Simulation summary

| formula | space group | system | theory | remark | result |
|---|---|---|---|---|---|
| Ta6Nb | No. 148 | (10-11)-oriented surface, 8.2 Å film | SCAN+rVV10 | - | work function Φ 4.07 eV |
| Zn2CdTe3 | No. 36 | - | hybrid DFT (HSE06) | - | computed max. energy gap near EF 1.977 eV; computed E_gap (HOMO-LUMO) 1.977 eV |
| Cs3RbHg2Sn2 | No. 6 | Sr_Rb, 1 in 4 | MACE-MPA-0 (machine-learned potential) | doubtful: it relaxed to a cell whose proportions differ from the given one's by over 8% | substitution energy E_sub -0.14 eV |
| Ti4NbAl5 | Cm | Cd substituting for Al (next to 6 Al, 2 Nb and 4 Ti), 1 in 15 | hybrid DFT (HSE06) | - | DOS near EF (about ±0.4 eV) 0.507 states/eV per atom |
| Hf4Ti2SiGe3 | No. 8 | - | rev-vdW-DF2 | doubtful: it includes the strain energy of another functional's geometry | E_f -0.62 eV/atom |
| Ta3Mo2 | No. 166 | Va_Ta^{×} (next to 6 Mo and 8 Ta), 35-atom cell, Ta-rich | DFT (LDA) | doubtful: it includes the strain energy of another functional's geometry | formation enthalpy 5.42 eV |
| Nb4W3 | No. 166 | (0001)-oriented surface, 6.5 Å film | WC | - | DOS near EF (about ±0.2 eV) 1.524 states/eV per atom |
| Zn6S3Se2Te | No. 156 | Va_Se^{×} (site 2 of 2), 36-atom cell, from the pure elements | r2SCAN+D3(BJ) | - | formation enthalpy 4.01 eV |
| NbSe2 | No. 194 | W_Nb (site 1 of 2), 25% W | optB88-vdW | - | DOS near EF (about ±0.4 eV) 0.603 states/eV per atom |
| SC16 GaAs | - | P_As, 1 in 16 | revTPSS | doubtful: it includes the strain energy of another functional's geometry | substitution energy E_sub -0.05 eV |
| InAlAsSb | No. 156 | (11-20)-oriented surface, 10.8 Å film | HLE16 | - | valence band maximum below the vacuum level 5.91 eV |
| MgScNiCu | No. 216 | - | HSEsol | - | DOS near EF (about ±0.2 eV) 0.547 states/eV per atom; mean Fermi velocity ⟨vF⟩ 6.581 10⁵ m/s |
| Sn2GeS2Se4 | No. 156 | H_i^{×}, 36-atom cell, from the pure elements | GAM | doubtful: it includes the strain energy of another functional's geometry | formation enthalpy -0.08 eV |
| ZrSn3S7Te | No. 156 | Va_Sn^{×} (site 1 of 3), 36-atom cell | r2SCAN+D3(BJ) | - | DOS near EF (about ±0.4 eV) 0.060 states/eV per atom |
| Al3P2Sb | P-4m2 | neutral Sb-on-Al antisite (site 4 of 4), 48-atom cell | hybrid DFT (HSE06) | - | computed max. energy gap near EF 0.433 eV; computed E_gap (HOMO-LUMO) 0.000 eV |
| Mo3ReS5Se3 | No. 8 | Va_S^{×} (site 5 of 5), 24-atom cell | r2SCAN+rVV10 | - | mean outward displacement of first-shell atoms from the defect site -0.015 angstrom; displacement d_max of the most displaced host atom 0.046 angstrom |
| Bi2TeSe3Cl8 | P1 | - | PET-OMat-S (machine-learned potential) | doubtful: it includes the strain energy of another functional's geometry | E_f -0.80 eV/atom |
| W2Mo5CrN8 | No. 156 | P_N (site 2 of 8), 3.12% P | r2SCAN+rVV10 | - | DOS near EF (about ±0.4 eV) 0.442 states/eV per atom |
| V4Pd4AgAu3 | No. 5 | - | WC | doubtful: it includes the strain energy of another functional's geometry | E_f -0.12 eV/atom |
| Ti4MnAu3 | P4/mmm | - | r2SCAN+SOC | - | DOS near EF (about ±0.4 eV) 0.714 states/eV per atom; largest single-site spin moment (m_max) 0.731 μB; highest atom-resolved orbital moment mL in absolute value 0.005 μB |
| Y2Pd4ZnSi3 | No. 115 | Cd_Zn, 1 in 4 | hybrid DFT (HSE06) | - | DOS near EF (about ±0.4 eV) 0.426 states/eV per atom |
| ZrTi5Ga2C2 | No. 38 | - | HISS | - | volume per atom 14.4 Å³/atom |
| HPbSeBr | No. 12 | Te_Br, 1 in 6 | hybrid DFT (HSE06) | doubtful: it includes the strain energy of another functional's geometry | substitution energy E_sub 2.25 eV |
| ZrTaW2C4 | No. 11 | (010)-oriented surface, 7.8 Å film | r2SCAN+SOC | - | DOS near EF (about ±0.2 eV) 0.387 states/eV per atom |